Simulation summary

ZrSiO<sub>3</sub> (R-3) was studied in strained cells' stresses (r2SCAN+U+rVV10), where its AMSET input longitudinal modulus equals 187 GPa.
NaP<sub>2</sub> (C2/m) was studied in strained cells' stresses (r2SCAN), where its AMSET input longitudinal modulus equals 62 GPa.
Within DFT-r2SCAN, La<sub>2</sub>SrO<sub>4</sub> (Fd-3m) (temperature: 900, carriers: electrons, doping: 19) is found to have an AMSET input longitudinal modulus of 138 GPa.
Within strained cells' stresses (r2SCAN+rVV10), Ag<sub>2</sub>GeSe<sub>2</sub>S (Cmc2<sub>1</sub>) is found to have an AMSET input longitudinal modulus of 69 GPa.
SnHfO<sub>3</sub> (R-3) was studied in strained cells' stresses (r2SCAN+rVV10), where its AMSET input longitudinal modulus equals 75 GPa.
melilite-type ZnBa<sub>2</sub>Ge<sub>2</sub>O<sub>7</sub> was studied in strained cells' stresses (r2SCAN), where its AMSET input longitudinal modulus equals 132 GPa.
Ga2SbP (I-42d) was studied in strained cells' stresses (r2SCAN+rVV10), where its AMSET input longitudinal modulus equals 131 GPa.
ZrGeTe<sub>4</sub> (Cmc2<sub>1</sub>) (temperature: 600, bands: hse06, carriers: holes, doping: 19) was studied in strained cells' stresses (r2SCAN+rVV10), where its AMSET input longitudinal modulus equals 55 GPa.
ordered Mg<sub>0.5</sub>Zn<sub>0.5</sub>S (Pna2<sub>1</sub>) (temperature: 900, bands: hse06, carriers: holes, doping: 19) was studied in strained cells' stresses (r2SCAN+rVV10), where its AMSET input longitudinal modulus equals 104 GPa.
chalcopyrite MgGeP<sub>2</sub> was studied in strained cells' stresses (r2SCAN+rVV10), where its AMSET input longitudinal modulus equals 121 GPa.
SbAsTe3 (C2/m) was studied in strained cells' stresses (r2SCAN+rVV10), where its AMSET input longitudinal modulus equals 48 GPa.
Within strained cells' stresses (r2SCAN), BaAgSeF (P4/nmm) (temperature: 300, bands: hse06, carriers: electrons, doping: 19) is found to have an AMSET input longitudinal modulus of 85 GPa.
Within strained cells' stresses (r2SCAN+rVV10), chalcopyrite SnMgSb<sub>2</sub> is found to have an AMSET input longitudinal modulus of 66 GPa.
Within strained cells' stresses (r2SCAN+rVV10), Ga<sub>4</sub>Se<sub>3</sub> (Pnnm) is found to have an AMSET input longitudinal modulus of 72 GPa.
Within strained cells' stresses (r2SCAN), monticellite (MgCaSiO<sub>4</sub>) is found to have an AMSET input longitudinal modulus of 191 GPa.
WK<sub>2</sub>O<sub>4</sub> (C2/m) was studied in strained cells' stresses (r2SCAN+U), where its AMSET input longitudinal modulus equals 46 GPa.
Within strained cells' stresses (r2SCAN+rVV10), Ga2SiTe (I-42d) is found to have an AMSET input longitudinal modulus of 107 GPa.
Within strained cells' stresses (r2SCAN), GaZn<sub>2</sub>NaTe<sub>4</sub> (I-42m) (temperature: 300, bands: hse06, carriers: holes, doping: 19) is found to have an AMSET input longitudinal modulus of 54 GPa.
CdAg<sub>2</sub>SiTe<sub>4</sub> (I-42m) was studied in strained cells' stresses (r2SCAN+rVV10), where its AMSET input longitudinal modulus equals 66 GPa.
Within strained cells' stresses (r2SCAN), ZnAl2GeN4 (Pmn21) (temperature: 300, bands: hse06, carriers: electrons, doping: 19) is found to have an AMSET input longitudinal modulus of 355 GPa.
GaCuSiSe<sub>4</sub> (I-4) was studied in strained cells' stresses (r2SCAN), where its AMSET input longitudinal modulus equals 82 GPa.
Within strained cells' stresses (r2SCAN+rVV10), AlAg<sub>2</sub>BSe<sub>4</sub> (I-4) is found to have an AMSET input longitudinal modulus of 86 GPa.
Within strained cells' stresses (r2SCAN), Zn<sub>3</sub>LaAs<sub>3</sub> (Pnma) is found to have an AMSET input longitudinal modulus of 123 GPa.
Within strained cells' stresses (r2SCAN), Cu2CdSiSe4 (Pmn21) is found to have an AMSET input longitudinal modulus of 101 GPa.